{"compound": "NbS2Sn", "space_group": "P21/c", "method": "r2SCAN+rVV10", "incompressibility [GPa]": 63}
{"compound": "Bi8Rh5", "space_group": "P-1", "method": "r2SCAN+rVV10", "crystal density [g cm⁻³]": 11.87, "decomposition energy ΔEd (compound minus competing phases) [meV/atom]": 39, "cohesive energy [eV per atom]": 3.99, "D(EF) [per eV per atom]": 0.48}